First-principles data

At the r2SCAN+D3(BJ) level, Cu2TiTe3 (space group P21/m) shows a mean spacing of neighbouring layers of 6.751 Å.

According to HISS, Ta2Sn4Pt2PSe15 (space group P3m1) (dopants far apart) (remark: doubtful: it includes the strain energy of another functional's geometry) has an energy change ΔE on forming the pair from isolated defects of 0.254 eV.

According to PET-OMat-S (machine-learned potential), a neutral missing Br atom in Cs2N3Br (space group P4/mbm) (24-atom supercell, elemental reference states) has a ΔEf of 3.87 eV.

According to HSE06, CsCl-type VRu (remark: doubtful: it includes the strain energy of another functional's geometry) has a formation energy from the elements of -0.33 eV atom⁻¹.